Simulation summary

According to an independent-particle absorption spectrum (r²SCAN, shifted to HSE06's gap), Cd2(O2)F2 (P2_1/c, #14) has a high-frequency dielectric constant ε∞ in the independent-particle approximation of 3.00, an Abbe value of 38.8, a polarization-dependent absorption edge shift of 0.61 eV and a theoretical energy of the absorption threshold above the fundamental gap of 0.99 eV.
At the r²SCAN level, ordered In0.5Ga0.5S (Pmn2_1, #31) shows a high-frequency dielectric constant of 8.07.